Simulation summary

GaInAsSb [P3m1], (11-20) surface, 4.4 Å film | MS2 | IP: 5.35 eV
CdZnNBr(11-20) slab [R3m], 5.2 Å thick film | DFT-PBE | specific surface energy: 0.05 J m⁻²
HfZrAu3In3 [Fmm2] | DFT (r2SCAN) | atomic volume: 19.9 Å3/atom
GeS(11-20) slab [R3m], 11.3 Å thick film | DFT-PBE (remark: doubtful: the cells may differ in a second way, such as a distortion that only some of them made, so their differences needn't come from the stated change) | specific surface energy: 0.25 J m⁻²
MgSiO3(11-20) slab [R3c], 4.9 Å thick film | MACE-MPA-0 (machine-learned potential) | specific surface energy: 0.83 J m⁻²
Li2Mg3As2S [P4/mmm], substitutional Si on the As site (Si_As), on 1 of 8 sublattice sites | AM05 (remark: doubtful: it includes the strain energy of another functional's geometry) | substitutional energy: 1.87 eV
niobium chromium nitride (NbCrN) [P4/nmm], substitutional Cu on the Cr site (Cu_Cr), 25% Cu-doped, under -1.2% (001) epitaxial strain | LAK | density of states within about 0.4 eV of the Fermi energy: 0.434 states/eV per atom
Cd2STe(11-20) slab [R3m], 8.9 Å thick film | PBE0@PBE | electron affinity χ: 3.67 eV
ZrSnS2Se2 [P2/m], two-dimensional (2D) nanosheet, 1 ML | r²SCAN+rVV10 | IP: 6.48 eV
Al4PAsSb2 [R3m], substitutional Si on the P site (Si_P), on 1 of 4 sublattice sites | PET-OMat-S (machine-learned potential) | substitutional energy: 1.47 eV
PdNiSi2 [Pmn21], neutral N interstitial, 32-atom cell, from the pure elements | DFT (r2SCAN) (remark: doubtful: it includes the strain energy of another functional's geometry) | energy of formation: 1.69 eV
chalcopyrite CuBS2(110) slab, 5.3 Å thick film | DFT-PBEsol | electron affinity χ: 4.57 eV